First-principles data

[r2SCAN+rVV10] C₁₆H₁₀CdN₆S₂ in P-1, No. 2: elastic constant (C11) = 63.7 GPa, elastic constant (C12) = 26.7 GPa, elastic constant (C13) = 14.0 GPa, elastic constant (C22) = 22.5 GPa, elastic constant (C23) = 12.1 GPa, elastic constant (C33) = 45.9 GPa